Simulation summary

trigonal Ba$_2$O$_2$SeTeZn$_2$ (space group P3m1, #156) was studied in PBEsol, where its volume equals 23.7 Å³ per atom.

tetragonal Br$_4$I$_2$Rb$_2$Te (space group I4/m, #87) was studied in LDA, where its volume equals 32.8 Å³ per atom.